{"formula": "quartz-type GeO2", "case": "Y on the Ge site (YGe), charge 0, spin 1/2, about C1 symmetry, nucleus: Ge with 4 O at 1.70 to 1.77 Å, 4.03 Å from the atom with the most spin", "xc": "r²SCAN on HSE06 geometries", "remark": "a lower, rearranged state exists", "e²qQ/h of ⁷³Ge [MHz]": 29.6, "spin density integrated over the atom's Voronoi cell [electrons]": -0.001}